{"compound": "beta-InSe", "space_group": "P6_3/mmc", "system": "mercury-on-indium substitution (Hg(In)), 1-in-16 replacement", "method": "LAK", "remark": "doubtful: the moment doesn't fit the electron count, so bands are partly filled on this k-mesh", "net magnetic moment of the simulation cell (spin only) [Bohr magnetons]": 0.518, "maximum atom-resolved spin moment [Bohr magnetons]": 0.037}
{"compound": "Sr3AsSb", "space_group": "Pmmn", "system": "tellurium-on-arsenic substitution (Te(As)), 1-in-6 replacement", "method": "mTASK", "net magnetic moment of the simulation cell (spin only) [Bohr magnetons]": 0.977, "maximum atom-resolved spin moment [Bohr magnetons]": 0.050}
{"compound": "CuAu-type CuInS2", "system": "chromium-on-indium substitution (Cr(In)), 1-in-8 replacement", "method": "PBEsol+SOC", "net magnetic moment of the simulation cell (spin only) [Bohr magnetons]": 2.936, "maximum atom-resolved spin moment [Bohr magnetons]": 3.012, "largest absolute orbital contribution to an atom's magnetic moment [Bohr magnetons]": 0.036}
{"compound": "VTe2H", "space_group": "R3m", "system": "neutral hydrogen vacancy defect (Va(H)), 28 atoms/cell", "method": "TM", "net magnetic moment of the simulation cell (spin only) [Bohr magnetons]": 1, "maximum atom-resolved spin moment [Bohr magnetons]": 0.337}
{"compound": "Ge2OF4", "space_group": "Cc", "system": "neutral fluorine vacancy defect (Vac(F)) (site 1 of 4), 28 atoms/cell", "method": "r2SCAN", "net magnetic moment of the simulation cell (spin only) [Bohr magnetons]": 1}
{"compound": "Cu2MnZrS4", "space_group": "Fmm2", "system": "cadmium-on-copper substitution (Cd(Cu)), 1-in-8 replacement", "method": "PBEsol", "net magnetic moment of the simulation cell (spin only) [Bohr magnetons]": 1, "maximum atom-resolved spin moment [Bohr magnetons]": 3.902}
{"compound": "SiO2", "space_group": "C2/m", "system": "As substituting for O (site 8 of 8), 1 in 24", "method": "PBEsol", "net magnetic moment of the simulation cell (spin only) [Bohr magnetons]": 1, "maximum atom-resolved spin moment [Bohr magnetons]": 0.403}
{"compound": "Mg2PdO4", "space_group": "Cmmm", "system": "copper-on-palladium substitution (Cu(Pd)), 1-in-4 replacement", "method": "r2SCAN", "net magnetic moment of the simulation cell (spin only) [Bohr magnetons]": 1, "maximum atom-resolved spin moment [Bohr magnetons]": 0.462}
{"compound": "CsNiBr3", "space_group": "P6_3/mmc", "system": "neutral nickel vacancy defect (Vac(Ni)), 30 atoms/cell", "method": "LDA", "net magnetic moment of the simulation cell (spin only) [Bohr magnetons]": 8, "maximum atom-resolved spin moment [Bohr magnetons]": 1.247}
{"compound": "Hf3VS8", "space_group": "P2/m", "system": "neutral hafnium vacancy defect (Va(Hf)) (site 3 of 3), 24 atoms/cell", "method": "HSE06+D3(BJ)", "net magnetic moment of the simulation cell (spin only) [Bohr magnetons]": 2, "maximum atom-resolved spin moment [Bohr magnetons]": 0.962}
{"compound": "Rb2SeCl6", "space_group": "Fm-3m", "system": "neutral native rubidium interstitial (Rb(i)), 36 atoms/cell", "method": "LDA", "remark": "doubtful: a missing or small moment may come from starting with too little spin, or none", "net magnetic moment of the simulation cell (spin only) [Bohr magnetons]": 0.001, "maximum atom-resolved spin moment [Bohr magnetons]": 0.000}
{"compound": "pseudowollastonite-type SrSiO3", "system": "indium-on-strontium substitution (In(Sr)) (site 2 of 2), 1-in-6 replacement", "method": "r2SCAN", "net magnetic moment of the simulation cell (spin only) [Bohr magnetons]": 1, "maximum atom-resolved spin moment [Bohr magnetons]": 0.233}
{"compound": "K3Cd3OCl8", "space_group": "P1", "system": "small pair separation", "method": "r2SCAN", "net magnetic moment of the simulation cell (spin only) [Bohr magnetons]": 2, "maximum atom-resolved spin moment [Bohr magnetons]": 0.807}
{"compound": "L12 Ni3Al", "system": "antimony-on-aluminum substitution (Sb(Al)), 1-in-8 replacement", "method": "MS-PBEl", "remark": "doubtful", "net magnetic moment of the simulation cell (spin only) [Bohr magnetons]": 6.473}
{"compound": "beta′-MoO3", "system": "silicon-on-molybdenum substitution (Si(Mo)) (4-fold site), 1-in-8 replacement", "method": "LDA", "net magnetic moment of the simulation cell (spin only) [Bohr magnetons]": 2, "maximum atom-resolved spin moment [Bohr magnetons]": 0.767}
{"compound": "Hf3SnO8", "space_group": "C2/m", "system": "neutral hafnium vacancy defect (Vac(Hf)) (site 1 of 2), 36 atoms/cell", "method": "r2SCAN", "net magnetic moment of the simulation cell (spin only) [Bohr magnetons]": 4, "maximum atom-resolved spin moment [Bohr magnetons]": 0.825}
{"compound": "In4Al3PAs6", "space_group": "R3m", "system": "titanium-on-indium substitution (Ti(In)) (site 1 of 4), 1-in-12 replacement", "method": "LDA", "net magnetic moment of the simulation cell (spin only) [Bohr magnetons]": 0.958, "maximum atom-resolved spin moment [Bohr magnetons]": 0.782}
{"compound": "LaFBrI", "space_group": "R3m", "system": "S substituting for I, 1 in 7", "method": "r²SCAN+D3(BJ)", "net magnetic moment of the simulation cell (spin only) [Bohr magnetons]": 1, "maximum atom-resolved spin moment [Bohr magnetons]": 0.712}
{"compound": "Ba2LaRuO6", "space_group": "R-3", "system": "tantalum-on-barium substitution (Ta(Ba)), 1-in-6 replacement", "method": "HSE06", "net magnetic moment of the simulation cell (spin only) [Bohr magnetons]": 6, "maximum atom-resolved spin moment [Bohr magnetons]": 1.159}
{"compound": "wadsleyite (Mg2SiO4)", "space_group": "Imma", "system": "chromium-on-silicon substitution (Cr(Si)), 1-in-4 replacement", "method": "EV93", "net magnetic moment of the simulation cell (spin only) [Bohr magnetons]": 1.998, "maximum atom-resolved spin moment [Bohr magnetons]": 1.798}
{"compound": "gamma-Li3PS4", "system": "bromine-on-sulfur substitution (Br(S)) (site 2 of 3), 1-in-16 replacement", "method": "PBEsol", "net magnetic moment of the simulation cell (spin only) [Bohr magnetons]": 1, "maximum atom-resolved spin moment [Bohr magnetons]": 0.247}
{"compound": "MgPbSn2Te4", "space_group": "P2/m", "system": "bismuth-on-lead substitution (Bi(Pb)), 1-in-4 replacement", "method": "N12", "remark": "doubtful", "net magnetic moment of the simulation cell (spin only) [Bohr magnetons]": 0.064, "maximum atom-resolved spin moment [Bohr magnetons]": 0.014}
{"compound": "LiBC2O4F2", "space_group": "Cmcm", "system": "nitrogen-on-oxygen substitution (N(O)) (site 1 of 2), 1-in-16 replacement", "method": "r²SCAN+D3(BJ)", "net magnetic moment of the simulation cell (spin only) [Bohr magnetons]": 1, "maximum atom-resolved spin moment [Bohr magnetons]": 0.448}
{"compound": "Fe11Co", "space_group": "P-6m2", "system": "gallium-on-iron substitution (Ga(Fe)) (site 1 of 6), dopant: Ga, 9.09%", "method": "PBEsol", "remark": "doubtful", "net magnetic moment of the simulation cell (spin only) [Bohr magnetons]": 1.303}
{"compound": "CsLiMgS2", "space_group": "C2/m", "system": "phosphorus-on-sulfur substitution (P(S)) (5-fold site), 1-in-12 replacement", "method": "PBEsol+D3(BJ)", "net magnetic moment of the simulation cell (spin only) [Bohr magnetons]": 1, "maximum atom-resolved spin moment [Bohr magnetons]": 0.392}
{"compound": "Fe3Ir13", "space_group": "Amm2", "system": "neutral iridium vacancy defect (Vac(Ir)) (site 2 of 7), 32 atoms/cell", "method": "HSE06", "remark": "doubtful", "net magnetic moment of the simulation cell (spin only) [Bohr magnetons]": 21.06}
{"compound": "Ga2Te2BrI", "space_group": "Cm", "system": "neutral bromine vacancy defect (Vac(Br)), 36 atoms/cell", "method": "r²SCAN+D3(BJ)", "net magnetic moment of the simulation cell (spin only) [Bohr magnetons]": 1, "maximum atom-resolved spin moment [Bohr magnetons]": 0.272}
{"compound": "KNiAu3C6N6", "space_group": "P312", "system": "neutral C vacancy, 34-atom cell", "method": "PBEsol", "net magnetic moment of the simulation cell (spin only) [Bohr magnetons]": 6, "maximum atom-resolved spin moment [Bohr magnetons]": 1.628}
{"compound": "MgNiO2", "space_group": "Pmmm", "system": "fluorine-on-oxygen substitution (F(O)) (next to 4 Mg and 2 Ni), 1-in-24 replacement", "method": "PBEsol", "remark": "doubtful", "net magnetic moment of the simulation cell (spin only) [Bohr magnetons]": 0.001, "maximum atom-resolved spin moment [Bohr magnetons]": 1.266}
{"compound": "pyrochlore Gd2Sn2O7", "system": "zirconium-on-gadolinium substitution (Zr(Gd)), 1-in-8 replacement", "method": "r2SCAN", "remark": "doubtful", "net magnetic moment of the simulation cell (spin only) [Bohr magnetons]": 48.11, "maximum atom-resolved spin moment [Bohr magnetons]": 6.917}
{"compound": "MgCdSSe", "space_group": "P3m1", "system": "arsenic-on-sulfur substitution (As(S)) (next to 3 Cd and 1 Mg), 1-in-8 replacement", "method": "PBEsol", "remark": "doubtful: the moment doesn't fit the electron count, so bands are partly filled on this k-mesh", "net magnetic moment of the simulation cell (spin only) [Bohr magnetons]": 0.776, "maximum atom-resolved spin moment [Bohr magnetons]": 0.262}
{"compound": "calcite CaCO3", "space_group": "R-3c", "system": "boron-on-carbon substitution (B(C)), 1-in-8 replacement", "method": "PBEsol", "net magnetic moment of the simulation cell (spin only) [Bohr magnetons]": 0.999, "maximum atom-resolved spin moment [Bohr magnetons]": 0.186}